Simulation summary

r²SCAN predicts that LaAg4In [F-43m] has a ρ_calc of 8.974 g/cm3, a mean NN distance of 2.975 Å, a length of lattice vector a of 7.975 Å and an average of the 6 shortest interatomic distances from the Ag site of 2.819 Å.
PBEsol predicts that monoclinic ordered SrZr0.5Ti0.5O3 [C2/m, No. 12] (ε_biax = -0.8% in the (001) plane) has a static dielectric constant κ of 69.
r²SCAN gives monoclinic barium bismuthate [C2/m, No. 12] (ε_biax = +2% in the (001) plane) a lowest Γ-point phonon frequency excluding acoustic modes (imaginary reported as negative) of 22.56 cm⁻¹.
PBEsol gives monoclinic ordered GeS0.25Te0.75 [C2/m, No. 12] a lowest Γ-point phonon frequency excluding acoustic modes (imaginary reported as negative) of -102.8 cm⁻¹.
rMS-RPBEl gives NiAs-type titanium arsenide (shear strain of +3% between the [11-20] and [1-100] directions) a DOS within ~0.2 eV of EF of 0.756 states/eV per atom, an average Fermi velocity of 3.162 10⁵ m/s, a strain energy Es of 2.579 meV/atom and a shearing stress of 1.554 GPa.
SCAN+rVV10 predicts that monoclinic CsRbLiSb [P21/m, No. 11] has an enthalpy of formation of -0.6 eV per atom.
HSE06 predicts that cubic BaPbW2O6 [Fm-3m, No. 225] has an enthalpy of formation of -1.8 eV per atom.
HSE06 predicts that orthorhombic BaAlIn2Ge [Imm2, No. 44] has a Debye temperature derived from elastic moduli of 214.2 K.
evGW0@PBEsol gives ZrO2 [P42/nmc] (+1% biaxial strain in the (100) plane) a calculated band gap of 6.0 eV. In experiments on unstrained ZrO2 (tetragonal, P42/nmc), the band gap is 5.8 eV.
mBEEF predicts that orthorhombic NiGa [Cmcm, No. 63] (in the NbGa lattice) has a calculated band gap of 0.0 eV.
MACE-MPA-0 (machine-learned potential) gives hexagonal LuZrZn6 [P-6m2, No. 187] a lowest Γ-point phonon frequency excluding acoustic modes (imaginary reported as negative) of 41.74 cm⁻¹.
r2SCAN-L gives tetragonal Ti5Mo3 [P4/mmm, No. 123] a calculated band gap of 0.0 eV. Experimentally, Ti0.625Mo0.375 (alloy, bcc, Im-3m) has a band gap of 0 eV (a metal, no gap).
PBEsol predicts that trigonal Mo2IrAl9 [P312, No. 149] has an average volume per atom of 15 Å³ per atom.
HSE06 gives orthorhombic SrAg2PbGe [Imm2, No. 44] a lowest Γ-point phonon frequency excluding acoustic modes (imaginary reported as negative) of 58.83 cm⁻¹.
PBEsol gives V4CP2N [P-3m1] a stiffness matrix element C33 of 391.0 GPa, a stiffness matrix element C44 of 207.0 GPa, a Poisson's ratio from the Hill-averaged bulk and shear moduli of 0.255, a longitudinal wave velocity of the polycrystalline aggregate of 8.799 km/s, a transverse acoustic velocity vT in polycrystalline form of 5.046 km/s and a Debye temperature derived from elastic moduli of 756.8 K.
WC gives cubic HfAuAl [F-43m, No. 216] an electron band mass of 0.32 m₀.